(100)-oriented ScRuCoP2 surface [I-4m2], t_film = 3.8 Å
functional: PBEsol
surface energy: 1.98 J/m²

potassium trifluorostannate(II) [R-3], (10-11) surface, t_film = 21.4 Å
functional: HISS
computed band gap: 5.06 eV

CASN [P21]
functional: N12-SX
mean electron mass: 1.02 electron masses

AlTaNbW5 [Pm]
functional: HSE06
volume: 16.2 Å³ per atom

La5PdCu2 [Fmmm], neutral palladium monovacancy, vs. pure elements, 32 atoms/cell
functional: r2SCAN
defect formation energy: 2.18 eV

K2SrThSe4 [P2/m], cerium substituting for thorium, substitution level 1/4
functional: r2SCAN+SOC
remark: doubtful: it includes the strain energy of another functional's geometry
substitution energy: 0.64 eV

TiWMoAl9 [Fmm2], neutral aluminum monovacancy (next to 8 Al, 2 Mo and 2 W), vs. pure elements, 36 atoms/cell
functional: PET-MAD-S 1.6 (machine-learned potential)
defect formation energy: 1.51 eV

VPd2Ag [P4/mmm], Cu substituting for Pd, 1 in 16
functional: MS-B86bl
density of states within about 0.4 eV of the Fermi level: 0.823 states/eV per atom

(100)-oriented Ga5NAs4 surface [Imm2], t_film = 5.8 Å
functional: r2SCAN
mean distance to the nearest neighbour: 2.233 Å
distance between the film's outermost nuclei: 4.590 Å
shortest distance between two atoms: 1.868 Å

pyrochlore Lu2Ge2O7 [Fd-3m]
functional: r2SCAN
remark: doubtful: two programs disagree under PBEsol
density: 8.475 g/cm³

Sc3Fe7Ga2 [C2/m], neutral Fe vacancy (7-fold site), 36-atom cell, from the pure elements
functional: PBEsol
defect formation energy: 2.10 eV

(110)-oriented magnesium acetylide surface [P42/mnm], t_film = 5.5 Å
functional: HISS
ionization potential: 7.74 eV

W5RuPt4 [P4/mmm]
functional: vdW-DF3-opt1
density of states within about 0.2 eV of the Fermi level: 0.627 states/eV per atom

(11-20)-oriented Rb4KH5 surface [R-3m], t_film = 6.2 Å
functional: r2SCAN
electron affinity: 0.71 eV

Zn6S3Se2Te [Cm], neutral Te-on-Se antisite (site 1 of 2), 36-atom cell, from the pure elements
functional: r2SCAN
defect formation energy: 0.84 eV

Pb10S9Se [C2/m], neutral sulfur monovacancy (site 1 of 5), 40-atom simulation cell
functional: HSE06
mean outward shift of the defect site's first shell of neighbours: -0.064 Å
largest shift of a host atom: 0.065 Å

(110)-oriented CsVCl6 surface [F-43m], t_film = 7.1 Å
functional: HISS
electron affinity: 5.91 eV

SnCSi6 [I212121]
functional: HSE06
computed band gap: 0.45 eV

In2SiS [P-4m2]
functional: PBE0+SOC
volume: 27.1 Å³ per atom

RuO2 [P42/mnm], Co substituting for Ru, 25% Co
functional: AM05
density of states within about 0.4 eV of the Fermi level: 0.600 states/eV per atom

YNbSn [P4/nmm], neutral niobium antisite on the yttrium site, vs. pure elements, 24 atoms/cell
functional: PBEsol
defect formation energy: 1.63 eV

InGaAl3N5 [Imm2]
functional: HSE06
computed widest gap near the Fermi level: 3.246 eV
computed gap between filled and empty levels: 3.246 eV

TiCu3S4 [P-43m], neutral hydrogen in an interstitial position, vs. pure elements, 32 atoms/cell
functional: PBEsol
defect formation energy: -0.08 eV

Hf2Pd9Sn [P4/mmm], neutral palladium antisite on the hafnium site, 24-atom simulation cell
functional: r2SCAN+SOC
density of states within about 0.4 eV of the Fermi level: 0.493 states/eV per atom